Simulation summary

compound  symmetry  case  functional  remark  result
4H-SiC  P63mc  As on Si's site next to P on C's site, on the hexagonal site of C and the quasi-cubic site of Si, net spin 0 μB at charge +2 and 1 μB at charge +1, in a metastable form at charge +2  r2SCAN meta-GGA  the same atoms are lower as another defect; one charge is never the lowest (negative U); the pair isn't bound at some charges; such values missed their lab check  relaxation energy in charge state +2, from the equilibrium geometry of charge state +1 0.71 eV; Huang–Rhys factor for lattice relaxation after the charge-state change +1 → +2, evaluated in charge state +2 19; effective phonon energy ħΩ in charge state +2, along the +2/+1 configuration coordinate 34 meV; effective phonon energy ħΩ in charge state +1, along the +2/+1 configuration coordinate 28 meV; free-to-bound emission linewidth at 0 K (hole capture in charge state +1) 0.42 eV
Ti2AlC  #194  Y_{Ti}  PBEsol on r²SCAN geometries  not checked against measurements  heat of solution of yttrium (references: bulk Y and bulk Ti) 1.91 eV
a-In–Ga–Zn–O with cation ratio In:Ga:Zn = 2:3:1  -  O atom (neighbours Ga at 1.95 Å (which has 5 O), In at 2.17 Å (4 O), In at 2.26 Å (5 O), In at 2.34 Å (6 O); 2.74 Å from the defect) at an O vacancy holding one H (charge 0; as H on metal; the missing O was bonded to 2 In and 2 Ga; nearest metals Ga at 2.0 Å, In at 2.1 Å, Ga at 2.2 Å, In at 2.2 Å and Zn at 3.4 Å)  HSE06 on r²SCAN geometries  not checked against measurements; a learned potential made the glass; it may ionize in a larger cell; this form is never the stable one in HSE06  A_iso(¹⁷O) -66.3 MHz; ¹⁷O hyperfine coupling A_xx (smallest-magnitude principal value) -54.4 MHz; ¹⁷O hyperfine coupling A_yy (intermediate-magnitude principal value) -54.8 MHz; largest-magnitude principal value of the ¹⁷O hyperfine tensor -89.8 MHz
perovskite SrHfO3 with 1 In for Hf and 1 interstitial H in 8 formula units  -  lowest arrangement found, stress-free, space group P1, pseudocubic axes a ≤ b ≤ c  r²SCAN+rVV10  this method missed its lab check  frequency of the soft mode polarized along a 244 cm⁻¹; frequency of the soft mode polarized along b 208 cm⁻¹; soft TO mode frequency for E ∥ c 197 cm⁻¹; relative contribution of the soft mode to the lattice dielectric constant along a 0.12; soft-mode fraction of the ionic dielectric constant along b 0.18; fractional soft-mode contribution to ε_ion along c 0.37
antipolar orthorhombic (Pbca) Hf0.5Zr0.5O2 with S on 6.25% of the anion sites  -  stress-free, one quasi-random Hf16Zr16O60S4 cell  DFT-LDA  not checked against measurements  shortest pseudocubic lattice parameter 5.033 angstrom; b_pc (a_pc ≤ b_pc ≤ c_pc) 5.051 angstrom; largest pseudocubic lattice parameter 5.265 angstrom
(0001) face of wurtzite-structure ZnO after hydroxylation, carrying 5.6 OH bridges per nm²  -  Cl atom (bonded to Zn of the surface) of reacted AlCl3 (split into AlCl2 (on O and Zn) and Cl (on Zn)), coverage 0.92 per nm²  HSE06 ΔSCF on r²SCAN+rVV10 geometries  its lab check passed, but had no case like this; the slab has an unscreened polarization field; the slab's own field lowers the top's lines by roughly 0.2 eV against the substrate's; other products may be lower  Cl 2p3/2 BE (vs. E_vac of the adsorbate-free surface, one-point calibration to experiment) 201.45 eV
ordered Hf0.5Zr0.5O2  #7  Y_{Zr}-N_{O}, polar orthorhombic phase, Hf and Zr in alternate (001) planes, charge +3, spin 1/2, on the O site with 1 Hf and 2 Zr at a mean 2.11 Å, about C1 symmetry  HSE06 hybrid DFT  -  total spin population on the Hf atoms 0.01 electrons; total spin population on the N atoms 0.55 electrons; total spin population on the O atoms 0.41 electrons; total spin population on the Y atoms 0.02 electrons; total spin population on the Zr atoms 0.01 electrons
gas-phase ligand-exchange reaction InF3 + BBr3 → InBrF2 + BBr2F  -  -  ωB97X-D3(BJ)  -  new In–Br bond length in the first product 2.40 angstrom; Mayer bond order of the new In-Br bond in the first product 1.11; charge on In in the first product from Hirshfeld population analysis 0.82 e; B-F distance (new bond, second product) 1.31 angstrom; Mayer bond order of the second product's new boron–fluorine bond 1.29; Hirshfeld atomic charge of B in the second reaction product 0.20 e
amorphous Ga-Zn-O with Ga:Zn = 1:2  -  Zn atom (bonded to 4 O at 1.90 to 2.04 Å), defect-free, quenched sample 3  r2SCAN meta-GGA  such values missed their lab check; a learned potential made the glass  ⁶⁷Zn NMR quadrupolar coupling parameter C_Q -14.7 MHz; EFG tensor asymmetry 0.61
CHF3/Ni(111), clean surface  -  coverage 1.20 per nm², intact  r²SCAN+rVV10  this method missed its lab check  energy of adsorption, negative when adsorption is favorable -0.26 eV
non-crystalline TiO2  -  reaction Ti-O + CH3OH → Ti-OCH3 + H-O of one molecule with one Ti-O bond, at one 1.93 Å bond picked for a low product, with the attacked Ti bonded to 5 O, and the leaving O to 2 Ti at an angle of 155° to the bond  transition-state theory on r²SCAN+rVV10  not checked against measurements; a learned potential made the glass; other bonds change too; may be several orders of magnitude too high; the search is unsure in glasses with a metal; the attacked bond doesn't fully break; no tunnelling or back reaction  log₁₀ k (k in s⁻¹, from the reactant complex, 25 °C) -7.9
zinc-blende AlP  #216  Ta_{Al}, charge +2, no free-carrier scattering, 1e20 defects/cm³  HSE06 (partly with r²SCAN force constants) + T-matrix and Boltzmann transport  the same calculation in r2SCAN missed its lab check on dopants that give free carriers; the defect's scattering is probably a little low; from a small supercell, whose images affect the defect strongly  phonon thermal conductivity at 300 K with defect-induced force-constant changes but no mass difference 61.6 W/(m·K)
wet-etch step in which water, helped by H3PO4, breaks the Si-Si bond of SiHF-Si on an edge of a ten-atom silicon cluster terminated by H (cluster model of the (100) Si face)  -  3 further explicit waters, etchant at 1 mol/L, associative path  LC-ωPBE-D3(BJ)/SMD//B3LYP-D4  this method missed its lab check  ΔG‡ at 25 °C (maximum rise in G from the reactants or any prior minimum) 102.3 kJ mol⁻¹; log10 of the per-bond transition state theory rate in s⁻¹ at 25 °C in 1 M etchant -5.1
the gas-phase dissociative ionization e⁻ + Cr(CO)4(NMe3) → Cr(CO)4 + NMe3⁺ + 2 e⁻  -  -  r²SCAN-D4//ωB97X-D3(BJ)  not checked against measurements  thermochemical threshold at 0 K 9.04 eV
fluorinated monoclinic HfO2(-111), with 18.3 F per nm²  -  C atom (bonded to 3 H and N; one of 6 alike) of intact adsorbed SiH(NMe2)3, coverage 0.76 per nm²  r²SCAN on r²SCAN+rVV10 geometries  the surface is metastable, as it has a lower form; a bond of the surface opens  net Bader charge of the carbon atom in the ground state 0.26 e; C Bader charge (core-hole state, incl. hole charge) -0.81 e; ΔN_Bader of the adsorbate (core-hole state minus ground state, overestimates charge transfer) 0.08; spread of initial-state C 1s binding-energy shifts over like sites (maximum minus minimum) 0.71 eV
diffusion of the pair of substitutional Cl and a vacancy on Ni sites along the (101) twin boundary in MnP-type NiSi  -  -  DFT (PBEsol)  not checked against measurements; a lower path may exist  ΔE_m ([-101]) 2.34 eV